Simulation summary

formula & space group & functional & result \\
\hline
Mg2In2S5 & R3m & r2SCAN+rVV10 & average net Bader charge per Mg atom 1.68 e; average net Bader charge per In atom 1.42 e; average net Bader charge per S atom -1.24 e \\
CuCrHfS4 & P2/m & r²SCAN & energy above the convex hull 88 meV/atom; cohesive energy Ec 4.82 eV/atom; mass per unit volume 5.33 g/cm3; formation enthalpy with spin-orbit coupling -1.164 eV/atom \\
Co4Fe & R-3m & r²SCAN & Fe 3d PDOS per atom integrated over occupied states 6.7; centroid of the occupied Fe 3d PDOS (EF = 0) -3.30 eV; Co 3d PDOS per atom integrated over occupied states 7.7; centroid of the occupied Co 3d PDOS (EF = 0) -3.18 eV \\
HfCuF6 & C2/m & r2SCAN+U & maximum sphere-projected spin moment 0.85 Bohr magnetons \\